Calculated properties

V2MoOs [Fm-3m] by PBEsol+DMFT => largest persistent d-electron local moment in the paramagnet 0.095 Bohr magnetons, largest instantaneous d-electron local moment 1.783 Bohr magnetons, ratio of the quasiparticle effective mass to the band mass 1.130
Al$_2$PdMn (110) [P4/mmm, #123], 4.0 Å film by PBEsol+DMFT => largest persistent d-electron local moment in the paramagnet 3.174 Bohr magnetons, largest instantaneous d-electron local moment 3.389 Bohr magnetons
CoIrLa$_6$ [P$\bar{1}$, #2] by PBEsol+DMFT => largest persistent d-electron local moment in the paramagnet 0.062 Bohr magnetons, largest instantaneous d-electron local moment 1.396 Bohr magnetons, ratio of the quasiparticle effective mass to the band mass 1.023
Ba3Cu2Fe2O5Se2 [Fmmm], Mg substituting for Cu, 1 in 4 by PBEsol+DMFT (remark: not the ground state) => largest persistent d-electron local moment in the paramagnet 4.659 Bohr magnetons, largest instantaneous d-electron local moment 4.690 Bohr magnetons
VHf$_2$N$_3$ [P$\bar{3}$m1, #164], neutral N-site vacancy ($\mathrm{v_{N}}$) (next to 6 Hf), 24-atom cell by PBEsol+DMFT => largest persistent d-electron local moment in the paramagnet 1.975 Bohr magnetons, largest instantaneous d-electron local moment 2.432 Bohr magnetons
Ir$_2$FeTi$_3$ [P4/mmm, #123] by PBEsol+DMFT => largest persistent d-electron local moment in the paramagnet 0.268 Bohr magnetons, largest instantaneous d-electron local moment 1.711 Bohr magnetons, ratio of the quasiparticle effective mass to the band mass 1.191
Ta2WVS8 [P-6m2], P substituting for S (site 4 of 4), 1 in 24 by PBEsol+DMFT => largest persistent d-electron local moment in the paramagnet 0.560 Bohr magnetons, largest instantaneous d-electron local moment 1.835 Bohr magnetons
Cr$_2$FeTe$_4$ [C2/m, #12], Bi-for-Te substitution (BiTe) (5-fold site), 1 in 16 by PBEsol+DMFT => largest persistent d-electron local moment in the paramagnet 3.309 Bohr magnetons, largest instantaneous d-electron local moment 3.547 Bohr magnetons
Al$_3$MnSc$_3$Si$_2$ [P$\bar{6}$2m, #189] by PBEsol+DMFT (remark: not the ground state) => largest persistent d-electron local moment in the paramagnet 1.987 Bohr magnetons, largest instantaneous d-electron local moment 2.606 Bohr magnetons, ratio of the quasiparticle effective mass to the band mass 3.258
Rh$_3$Mn$_3$ScP$_4$ [P$\bar{6}$m2, #187] by PBEsol+DMFT => largest persistent d-electron local moment in the paramagnet 0.810 Bohr magnetons, largest instantaneous d-electron local moment 2.075 Bohr magnetons, ratio of the quasiparticle effective mass to the band mass 1.956
1T-VSe$_2$, Bi-for-Se substitution ($\mathrm{Bi_{Se}}$), 1 in 18 by PBEsol+DMFT (remark: doubtful: the cells may differ in a second way, such as a distortion that only some of them made, so their differences needn't come from the stated change) => largest persistent d-electron local moment in the paramagnet 0.974 Bohr magnetons, largest instantaneous d-electron local moment 2.045 Bohr magnetons
L10 NiFe [P4/mmm], Sn substituting for Ni, 12.5% Sn by PBEsol+DMFT => largest persistent d-electron local moment in the paramagnet 1.994 Bohr magnetons, largest instantaneous d-electron local moment 2.443 Bohr magnetons
ordered Ta$_2$W$_{0.5}$Mo$_{0.5}$ (110) [P4/mmm, #123], 4.5 Å film by PBEsol+DMFT => largest persistent d-electron local moment in the paramagnet 0.110 Bohr magnetons, largest instantaneous d-electron local moment 1.742 Bohr magnetons, ratio of the quasiparticle effective mass to the band mass 1.013
Cr4InAlC2 [P-6m2], (11-20) surface, 4.3 Å film by PBEsol+DMFT => largest persistent d-electron local moment in the paramagnet 1.875 Bohr magnetons, largest instantaneous d-electron local moment 2.622 Bohr magnetons
CoMnTiGe [F$\bar{4}$3m, #216], neutral antisite Ge on the Co sublattice (GeCo), 32-atom cell by PBEsol+DMFT => largest persistent d-electron local moment in the paramagnet 0.322 Bohr magnetons, largest instantaneous d-electron local moment 1.851 Bohr magnetons
LiV3O8 [P21/m], neutral O vacancy (site 5 of 8), 48-atom cell by PBEsol+DMFT => largest persistent d-electron local moment in the paramagnet 0.421 Bohr magnetons, largest instantaneous d-electron local moment 1.544 Bohr magnetons
MnGa2S3Te [P1], neutral Ga-on-Te antisite, 35-atom cell by PBEsol+DMFT => largest persistent d-electron local moment in the paramagnet 4.778 Bohr magnetons, largest instantaneous d-electron local moment 4.802 Bohr magnetons
Ti$_8$CO$_4$ [P$\bar{4}$m2, #115] by PBEsol+DMFT => largest persistent d-electron local moment in the paramagnet 0.181 Bohr magnetons, largest instantaneous d-electron local moment 1.615 Bohr magnetons
VSb$_2$Se$_4$ [P$\bar{1}$, #2], Mo-for-vanadium substitution ($\mathrm{Mo_{V}}$) (site 1 of 2), 1 in 4 by PBEsol+DMFT => largest persistent d-electron local moment in the paramagnet 3.014 Bohr magnetons, largest instantaneous d-electron local moment 3.145 Bohr magnetons
chalcopyrite MgSiAs$_2$, Co-for-Si substitution (CoSi), 1 in 10 by PBEsol+DMFT => largest persistent d-electron local moment in the paramagnet 0.920 Bohr magnetons, largest instantaneous d-electron local moment 1.657 Bohr magnetons
Rh$_2$Ir$_3$ [I4/mmm, #139] by PBEsol+DMFT => largest persistent d-electron local moment in the paramagnet 0.075 Bohr magnetons, largest instantaneous d-electron local moment 1.299 Bohr magnetons, ratio of the quasiparticle effective mass to the band mass 1.072
CoMn$_2$Mo [Fm$\bar{3}$m, #225] by PBEsol+DMFT => largest persistent d-electron local moment in the paramagnet 1.657 Bohr magnetons, largest instantaneous d-electron local moment 2.509 Bohr magnetons
NiPtSr$_2$O$_6$ [R$\bar{3}$, #148], La-for-Sr substitution (LaSr), 1 in 6 by PBEsol+DMFT => largest persistent d-electron local moment in the paramagnet 0.926 Bohr magnetons, largest instantaneous d-electron local moment 1.451 Bohr magnetons
Co$_9$Nb$_2$Ta, thin film exposing the (0001) face, about 12 Å thick (on the ordered crystal's own axes) by PBEsol+DMFT => largest persistent d-electron local moment in the paramagnet 0.482 Bohr magnetons, largest instantaneous d-electron local moment 1.764 Bohr magnetons, ratio of the quasiparticle effective mass to the band mass 1.655